Formula & Symmetry & Theory & Formation enthalpy [eV atom⁻¹] \\
\hline
NbWSe2Te2 & P-6m2, No. 187 & optB88-vdW & -0.43 \\
Hg2Al & P2_1/m, No. 11 & PET-OMAD-S (machine-learned potential) & 0.04 \\